Calculated properties

We ran r²SCAN on a neutral Ti vacancy (site 2 of 2) in Ti₂WNb₂C₅ (R3m, rhombohedral) (periodic cell with 40 atoms) and found that its average nearest-neighbor outward relaxation at the defect site is 0.057 angstrom and its greatest distance moved by any host atom is 0.159 angstrom.
We ran HSE06 on a F dopant on an O site (site 2 of 6) in MgScTaO₅ (Amm2, orthorhombic) (1 of 30 replaced) and found that its calculated largest gap near E_F is 4.524 eV, its calculated E_gap (HOMO-LUMO) is 0.824 eV, its net spin magnetic moment per cell is 1 μ_B and its maximum atom-resolved spin moment is 0.327 μ_B.
We ran PBEsol on a N dopant on an O site (next to 1 Mo, 1 Ti and 1 V) in V₂TiMoO₈ (Immm, orthorhombic) (1 of 24 replaced) and found that its DOS within ~0.4 eV of E_F is 0.505 states/eV per atom, its spin polarization ratio near the Fermi energy is 49.13 %, its net spin magnetic moment per cell is 9.788 μ_B and its maximum atom-resolved spin moment is 1.100 μ_B.
When an Au dopant on a Co site in CoPd₂Al₃ (P4/mmm, tetragonal) (1 of 4 replaced) is calculated with r2SCAN+rVV10 (remark: doubtful), the net spin magnetic moment per cell is 3.373 μ_B.
We ran MACE-MPA-0 (machine-learned potential) on WAu5ZnPd (Fmm2) and found that its average volume per atom is 17.1 Å³ per atom.
We ran r²SCAN on ScCoTiSi₂ (C2/m, monoclinic) and found that its enthalpy of formation is -0.78 eV atom⁻¹.
We ran r2SCAN+D3(BJ)-ATM on a Bi dopant on a S site (next to 4 Cd) in CdHgS₂ (P3m1, trigonal) (1 of 16 replaced) and found that its substitution energy E_sub is 3.22 eV.
When the (110) face of SrPbSe₂ (P4/mmm, tetragonal) (d_slab = 18.4 Å) is calculated with LDA, the IP is 4.56 eV.
When the (110) surface of Hf4MoPd3 (P4/mmm) (9.2 Å film) is calculated with HSE12s, the DOS within ~0.2 eV of E_F is 0.693 states/eV per atom.
We ran r2SCAN+D3(BJ)-ATM on Pt₇AlGe₂ (I4/mmm, tetragonal) and found that its enthalpy of formation is -0.54 eV atom⁻¹.
We ran PBEsol on the (100) face of BaCaZnP₂ (Cmc2₁, orthorhombic) (d_slab = 8.3 Å) and found that its EA is 2.59 eV.
We ran LDA on a neutral As vacancy (site 1 of 2) in CdAs2 (P41212) (24-atom cell, As-rich) (remark: doubtful: it includes the strain energy of another functional's geometry) and found that its defect formation enthalpy ΔH_f is 1.88 eV.
We ran r²SCAN on Li₂SrSe₂ (P3̄m1, trigonal) and found that its enthalpy of formation is -1.81 eV atom⁻¹.
We ran r²SCAN on CdIn₇P₄As₃Sb (P1, triclinic) (far configuration) and found that its calculated largest gap near E_F is 0.211 eV and its calculated E_gap (HOMO-LUMO) is 0.000 eV.
When the (11-20) surface of CsBiSTe (R3m) (13.0 Å film) is calculated with PBEsol, the IP is 4.10 eV.
When the (001) face of CoPd₂ (C2/m, monoclinic) (d_slab = 11.9 Å) is calculated with HSE06 (remark: doubtful: it includes the strain energy of another functional's geometry), the specific surface energy is 1.03 J m-2.
When Sc₃IrGa₂Al₃ (P6̄2m, hexagonal) is calculated with PBEsol, the DOS within ~0.2 eV of E_F is 0.371 states/eV per atom, the VRH shear modulus G is 75.61 GPa, the VRH Young's modulus is 184.6 GPa, the elastic stiffness coefficient c11 is 191.8 GPa, the elastic stiffness coefficient c12 is 53.92 GPa and the elastic stiffness coefficient c13 is 75.20 GPa.
When the (100) face of Rb₄KF₅ (I4/mmm, tetragonal) (d_slab = 7.9 Å) is calculated with GAM, the IP is 5.33 eV.
We ran PET-OMat-S (machine-learned potential) on FeCoPt₅Ni₃ (Cm, monoclinic) and found that its VRH shear modulus G is 99.35 GPa, its VRH Young's modulus is 250.6 GPa, its highest Γ-point phonon frequency of the simulation cell is 240.9 cm-1, its mixing enthalpy with respect to C2/m Co₂Pt₅Ni₃ and C2/m Fe₂Pt₅Ni₃ is 1.254 meV per atom, its ν (Hill average) is 0.261 and its polycrystalline longitudinal sound velocity is 4.407 km/s.
We ran HISS on Ta (Fd3̄m, cubic) and found that its DOS within ~0.4 eV of E_F is 0.999 states/eV per atom.
We ran HSE06 on the (010) face of Ti₂IrSi₂ (C2/m, monoclinic) (d_slab = 7.7 Å) and found that its workfunction is 4.63 eV.
We ran HSE06 on the (112̄0) face of KScS₂ (R3̄m, rhombohedral) (d_slab = 5.7 Å) and found that its calculated min. direct gap is 2.650 eV.
When a Cs dopant on a K site in KTaO₃ (Pm3̄m, cubic) (1 of 8 replaced) is calculated with SevenNet-0 (machine-learned potential), the substitution energy E_sub is 1.50 eV.
We ran HSE06 on the (010) face of Ti₄W (P2₁/m, monoclinic) (d_slab = 6.9 Å) and found that its calculated band-gap energy is 0.00 eV.